DFT results

Q: What does EAM (force field) give for NiCo3Pt (space group R3m) (uniaxial strain ε = -1.5% along [010])?
A: The E_strained − E_unstrained is 1.358 meV per atom and the σ_uniaxial (tensile > 0) is -2.527 GPa.

Task: estimate the PBEsol result for SnInCu6 (space group P-6m2).
Answer: volume per atom 14 Å³ per atom

Q: What does revTPSS give for LaMg2As2 (space group P-3m1) (+3% isotropic strain within the (0001) plane)?
A: The DOS near E_F (about ±0.2 eV) is 0.403 states/eV per atom.

Q: What does PBEsol give for Hg3CdBe3S7 (space group R3m) (uniaxial strain ∥ [0001]: +1%, transverse dimensions constant)?
A: The calculated energy band gap is 0.2 eV.

Task: estimate the PET-OMat-S (machine-learned potential) result for Mg3Pt2Ga4 (space group C2/m).
Answer: volume per atom 17 Å³ per atom

Q: What does PET-OMAD-S+D3(BJ) (machine-learned potential) give for TiS2Br2 (space group C2/m)?
A: The formation energy is -1.2 eV per atom.

Task: estimate the HSE06 result for Sn3Se2Te (space group P-3m1) (relaxed from P-3m1).
Answer: calculated energy band gap 0.0 eV

Task: estimate the PBEsol result for Cu2Au2La (space group I4/mmm).
Answer: C33 140.6 GPa, C44 7.14 GPa, Hill-averaged Poisson ratio 0.448, polycrystalline longitudinal sound velocity 3.271 km/s, speed of sound (shear waves, polycrystal) 1.007 km/s and Debye characteristic temperature from elastic data 127.6 K

Task: estimate the PBEsol result for Y2MgO4 (space group Cmce).
Answer: formation energy -3.3 eV per atom

Q: What does r2SCAN give for InIr7 (space group Fm-3m) (remark: doubtful)?
A: The DOS near E_F (about ±0.2 eV) is 0.709 states/eV per atom.

Q: What does HSE06 give for ordered Ba0.5Ca0.5AgAs (space group P-3m1) (uniaxial strain ε = +1.5% along [11-20])?
A: The unit cell dimension a is 4.560 Å, the cell length c is 8.302 Å, the mass density is 5.974 g/cm3, the average nearest-neighbor distance ⟨d_NN⟩ is 2.859 Å, the distance from arsenic to the closest atom in its first coordination shell is 2.639 Å and the longest As bond length in the first coordination shell is 2.657 Å.

Q: What does WC give for Sn3In5 (space group P4/mmm) (remark: doubtful)?
A: The DOS near E_F (about ±0.2 eV) is 0.435 states/eV per atom.

Task: estimate the vdW-DF3-opt1 result for GaAu2RhSc4 (space group R-3m).
Answer: DOS near E_F (about ±0.2 eV) 0.663 states/eV per atom

Q: What does r2SCAN give for HgPb4Te5 (space group C2/m) (remark: doubtful: the gap is so narrow that the bands may be crossed or inverted)?
A: The calculated energy band gap is 0.1 eV.

Task: estimate the MACE-MPA-0 (machine-learned potential) result for CdSbS2Cl (space group C2/m).
Answer: bulk elastic modulus 24 GPa

Task: estimate the HSEsol result for NbCrTi4Si2C8 (space group Pm).
Answer: net magnetization 0.2 μB per atom

Task: estimate the r2SCAN result for ordered GaP0.2As0.8 (space group Imm2).
Answer: volume per atom 22 Å³ per atom

Task: estimate the evGW0@PBEsol result for ordered In0.5Ga0.5Te0.5S0.5 (space group Pm) (100% unlike-species pairs, Pm ordering).
Answer: calculated energy band gap 1.0 eV

Task: estimate the r2SCAN result for CaCo2Sn2 (space group I4/mmm).
Answer: bulk elastic modulus 86 GPa

Q: What does optPBE-vdW give for Ti4RuAu (space group P4/mmm)?
A: The volume per atom is 16 Å³ per atom.

Q: What does r2SCAN give for AlNiIrCu (space group Pmmm)?
A: The volume per atom is 12 Å³ per atom.

Q: What does optB86b-vdW give for PuRh2 (space group Fd-3m)?
A: The DOS near E_F (about ±0.2 eV) is 2.487 states/eV per atom, the spin polarization near the Fermi level is 81.17 % and the largest local spin magnetic moment μ_spin is 4.991 μB.

Q: What does rev-vdW-DF2 give for RuHfCl6 (space group P-31m)?
A: The bulk elastic modulus is 15 GPa.

Task: estimate the r2SCAN result for CrMo4Si3 (space group I4/mcm) (+1% isotropic strain within the (100) plane).
Answer: cell length c 4.820 Å, mass density 7.792 g/cm3, average nearest-neighbor distance ⟨d_NN⟩ 2.493 Å, distance from chromium to the closest atom in its first coordination shell 2.410 Å, longest Cr bond length in the first coordination shell 2.471 Å and relative change in the (100) interplanar spacing -0.744 %